Calculated properties

Fe2GaAl [I4/mmm] was studied in r²SCAN, where its net spin moment equals 0.0 Bohr magnetons per atom.
Within r²SCAN, HfFe2Be [I4/mmm] is found to have a net spin moment of 0.0 Bohr magnetons per atom.
Within r²SCAN+U, KNa2MnF6 [#147] (remark: the magnetic order is undecided) is found to have a net spin moment of 0.4 Bohr magnetons per atom.
Within r²SCAN, CsTl3F4 [#186] is found to have a net spin moment of 0.0 Bohr magnetons per atom.
Sr2Co2O5 [#62] was studied in r²SCAN+U, where its net spin moment equals 0.0 Bohr magnetons per atom.
As measured, Fe2O3 (γ (maghemite), cubic) has a saturation moment per atom of 0.48 μB. Within PBE, Fe2O3 [Pnma] is found to have a net spin moment of 0.0 Bohr magnetons per atom.
Heusler LiAg2In was studied in r²SCAN, where its net spin moment equals 0.0 Bohr magnetons per atom.
LiTaSiO5 [#9] was studied in r²SCAN, where its net spin moment equals 0.0 Bohr magnetons per atom.
Within r²SCAN+U+rVV10, Li3TiCl6 [#12] (remark: the magnetic order is undecided) is found to have a net spin moment of 0.1 Bohr magnetons per atom.
Within r²SCAN, CsLa2Br5 [I4/mcm] is found to have a net spin moment of 0.0 Bohr magnetons per atom.
Within r²SCANh, Li2ZnO2 [#82] is found to have a net spin moment of 0.0 Bohr magnetons per atom.
UNpSe5 [P42mc] was studied in PBE, where its net spin moment equals 0.8 Bohr magnetons per atom.
Within r²SCANh, K2Na(NO3)3 [P31] is found to have a net spin moment of 0.0 Bohr magnetons per atom.
TlCdICl2 [#15] was studied in r²SCAN+rVV10, where its net spin moment equals 0.0 Bohr magnetons per atom.
Within r²SCAN+U, Ba2FeAuO6 [#225] is found to have a net spin moment of 0.0 Bohr magnetons per atom.
Within r²SCAN+rVV10, YC7I2 [#12] is found to have a net spin moment of 0.0 Bohr magnetons per atom.
HfMnFeAl [#216] was studied in r²SCAN (remark: the magnetic order is undecided), where its net spin moment equals 1.0 Bohr magnetons per atom.
YIrGa2 [P63/mmc] was studied in r²SCAN, where its net spin moment equals 0.0 Bohr magnetons per atom.
Li2Co2(PO4)(P2O7) [#1] was studied in r²SCAN+U, where its net spin moment equals 0.0 Bohr magnetons per atom.
ZnBeGe2N4 [#121] was studied in r²SCAN, where its net spin moment equals 0.0 Bohr magnetons per atom.
Within r²SCAN, Ga2Ti5N3 [R-3m] is found to have a net spin moment of 0.0 Bohr magnetons per atom.
Within r²SCAN+rVV10, Ag2Fe2Cr3O13 [#5] is found to have a net spin moment of 0.0 Bohr magnetons per atom.
Na2TmScO4 [#166] was studied in r²SCAN (remark: 4f moments left out), where its net spin moment equals 0.0 Bohr magnetons per atom.
tetraphosphorus pentasulfide (P4S5) [#4] was studied in r²SCAN+D4, where its net spin moment equals 0.0 Bohr magnetons per atom.
Within r²SCAN, PdHg [#141] is found to have a net spin moment of 0.0 Bohr magnetons per atom.
sulvanite-type copper tantalum telluride was studied in r²SCAN+rVV10, where its net spin moment equals 0.0 Bohr magnetons per atom.
CsNa3SiO4 [P-1] was studied in r²SCAN, where its net spin moment equals 0.0 Bohr magnetons per atom.
Within r²SCAN, LiOs [P-6m2] is found to have a net spin moment of 0.0 Bohr magnetons per atom.
Within r²SCAN, Cu2MgAl2Te5 [#8] is found to have a net spin moment of 0.0 Bohr magnetons per atom.
Within r²SCAN+U, NiIrO3 [#2] is found to have a net spin moment of 0.0 Bohr magnetons per atom.
Cd3Mn5O12 [#1] was studied in PBE, where its net spin moment equals 0.1 Bohr magnetons per atom.
Li7Ti2Ag6 [#164] was studied in r²SCAN, where its net spin moment equals 0.0 Bohr magnetons per atom.